Zr2W2C3 (R3m) by r2SCAN+D3(BJ)-ATM+SOC -> density of states within about 0.4 eV of the Fermi level 0.368 states/eV per atom
Fe3Ge2 (P-6m2) by PBEsol -> density of states within about 0.4 eV of the Fermi level 0.811 states/eV per atom, spin polarisation near the Fermi level -30.44 %, largest spin moment on one atom 2.021 μB